Crystal; Space group; System; Functional; Result
η-Zr4Ru2N; -; under 8 GPa; DFT-PBEsol; volume 16 Å³/atom
B5P3As2; R3m; -; DFT (r2SCAN); "lattice constant a 3.278 Å; lattice constant c 40.15 Å; density 3.957 g/cm³; mean distance to the nearest neighbour 1.982 Å; shortest distance from P to its first shell of neighbours 1.947 Å; longest distance from P to its first shell of neighbours 1.999 Å"
Ga6SbPSe4; C2/m; -; DFT-PBEsol; density of states within about 0.4 eV of the Fermi level 0.289 states/eV per atom
WMoTeSe3; P1; +1% uniaxial deformation along [001]; GLLB-SC; mean electron effective mass 0.69 m_e